DFT results

PBE gives the (112̄0) surface plane of layered lithium cobalt oxide (thickness t = 7.1 Å) a WF of 4.38 eV. Experimentally, LiCoO2 (R-3m) has a work function of 4.36 eV (p-type).
PET-MAD-S 1.6 (machine-learned potential) gives tetragonal Sn₃PbSeS₃ (P4/mmm, no. 123) a Debye temperature (elastic) of 242.6 K.
HSE03 predicts that a 2D sheet of germanium monosulfide (GeS) has an E_vac − E_VBM of 4.70 eV.
HSE06@PBE gives rhombohedral BiSbSeTe₂ (R3m, no. 160) (remark: doubtful: the gap is so narrow that the bands may be crossed or inverted) a calculated E_g of 0.04 eV.
WC gives N substituting for C in Hf2CSn MAX phase (P63/mmc) (25% N) a DOS within ~0.4 eV of E_F of 0.367 states/eV per atom.
LDA predicts that Ga3AlO6 (R3) has an atomic volume of 9.2 Å³/atom.
PBEsol gives the (11-20) surface of TaMoC2 (P-6m2) (8.9 Å film) a surface energy per unit area of 3.30 J/m^2.
PBE gives Ga2PN (P-4m2) a calculated density of 4.794 g cm⁻³, a mean nearest-neighbour (NN) spacing of 2.128 angstrom, an avg. distance from N to its 4 NNs of 2.068 angstrom and an avg. distance from P to its 4 NNs of 2.307 angstrom.
HSE06 gives the (112̄0) surface plane of hexagonal potassium mercury antimonide KHgSb (P6₃/mmc, no. 194) (thickness t = 9.6 Å) a calculated smallest valence-to-conduction band gap at the same k-point of 1.415 eV.
PBEsol predicts that the (110) surface plane of tetragonal YPbPS (P4/mmm, no. 123) (thickness t = 8.6 Å) has a mean nearest-neighbour (NN) spacing of 2.797 angstrom, a film thickness measured between the outermost atomic centers of 5.920 angstrom and a smallest interatomic separation of 2.680 angstrom.
r2SCAN predicts that orthorhombic iron cobalt nickel boride FeCoNi₂B₂ (Fmm2, no. 42) has a DOS within ~0.4 eV of E_F of 0.600 states/eV per atom, an electron spin polarization in an energy window around E_F of -43.43 %, a largest on-site spin moment of 2.616 Bohr magnetons and an energy of mixing ΔE_mix (reference states: FeNiB and CoNiB, both in space group Fmmm) of -14.49 meV/atom.
PBEsol predicts that tetragonal chromium niobate (CrNbO₄) (I4̄m2, no. 119) has an atomic volume of 11.8 Å³/atom.
PET-OMAD-S (machine-learned potential) gives the (001) surface plane of C49 titanium disilicide (thickness t = 3.5 Å) a surface energy per unit area of 1.88 J/m^2.
PBE gives the (110) surface plane of tetragonal lanthanum iridium arsenide LaIr₂As₂ (P4/nmm, no. 129) (thickness t = 4.3 Å) a calculated E_g of 0.00 eV.
r2SCAN predicts that a neutral Ge vacancy (next to 3 Ge and 1 Sn) in trigonal SnSiGe₂ (P3m1, no. 156) (36-atom supercell, elemental reference states) (remark: doubtful: it includes the strain energy of another functional's geometry) has a formation energy of 2.46 eV.
PBE gives a neutral Si interstitial in cubic dinickel silicide (Ni₂Si) (Fm3̄m, no. 225) (cell size N_atoms = 24) a maximum displacement of a host atom from its unrelaxed position of 0.046 angstrom.
PBEsol gives a neutral Hf-on-Zr antisite in HfZrO4 (P-4m2) (24-atom cell) an average outward displacement of the defect's nearest neighbors of -0.019 angstrom and a maximum displacement of a host atom from its unrelaxed position of 0.019 angstrom.
PBE gives a neutral Te vacancy (next to 3 Ge and 3 Te) in GeSb2Te4 (R-3m) (28-atom cell, from the pure elements) a formation energy of 0.67 eV.
PBE+D3(BJ) gives the (101̄0) surface plane of 2H-gallium phosphide (thickness t = 13.5 Å) (remark: doubtful: it includes the strain energy of another functional's geometry) a surface energy per unit area of 0.89 J/m^2. Experiment gives GaP (zinc-blende, F-43m) a surface energy of 1.9 J/m² ((110) face).
PBEsol gives GaAlAs2 (Cm) a lattice parameter along the a axis of 13.34 angstrom, a b lattice parameter of 4.024 angstrom, a cell length c of 6.962 angstrom, a calculated density of 4.450 g cm⁻³, a mean nearest-neighbour (NN) spacing of 2.461 angstrom and a β (conventional cell) of 100.1 deg.
r2SCAN+D4 gives monoclinic cadmium zinc oxide Cd₃ZnO₄ (C2/m, no. 12) an atomic volume of 12.1 Å³/atom.
HSE06@PBE gives the (100) surface plane of orthorhombic rubidium oxide RbO (Immm, no. 71) (thickness t = 8.3 Å) a calculated E_g of 2.40 eV.
PBE gives the (112̄0) surface plane of rhombohedral tantalum hemicarbide (Ta₂C) (R3̄m, no. 166) (thickness t = 6.2 Å) (remark: doubtful: it includes the strain energy of another functional's geometry) a surface energy per unit area of 3.51 J/m^2.
revPBE gives the (100) surface plane of tetragonal yttrium iron silicide YFe₂Si₂ (I4/mmm, no. 139) (thickness t = 3.9 Å) (remark: doubtful) a WF of 4.18 eV.
PET-MAD-S 1.6 (machine-learned potential) predicts that HgSnNP (P3m1) has a lowest zone-centre optic mode frequency (negative when imaginary) of 45.15 cm^-1.
PBE gives orthorhombic Ag-Cu-Sn compound Ag₁₁CuSn₄ (Fmm2, no. 42) a lattice parameter along the a axis of 9.571 angstrom, a b lattice parameter of 12.01 angstrom and a cell length c of 10.62 angstrom.
LDA gives orthorhombic magnesium cadmium zinc oxide MgCdZn₂O₄ (Amm2, no. 38) a bulk modulus of 124 GPa.
HSE06 predicts that a neutral N vacancy in cubic germanium nitride (Ge₃N₄) (I4̄3d, no. 220) (cell size N_atoms = 28) (remark: doubtful) has a calculated largest energy gap near the Fermi level of 1.653 eV and a total spin magnetic moment of the cell of 1 Bohr magnetons.
LDA predicts that the (112̄0) surface plane of trigonal titanium tungsten carbide TiWC (P3m1, no. 156) (thickness t = 7.5 Å) has a WF of 3.44 eV.
PBEsol gives the (112̄0) surface plane of rhombohedral lithium niobate (R3c, no. 161) (thickness t = 5.1 Å) an E_vac − E_VBM of 6.36 eV.
SevenNet-0 (machine-learned potential) predicts that a neutral Ge vacancy in monoclinic GeSi₂O₆ (C2, no. 5) (36-atom supercell, elemental reference states) has a formation energy of 12.51 eV.
PBEsol gives the (001) surface plane of tetragonal strontium molybdate (thickness t = 6.1 Å) (remark: doubtful: it includes the strain energy of another functional's geometry) a surface energy per unit area of 0.45 J/m^2.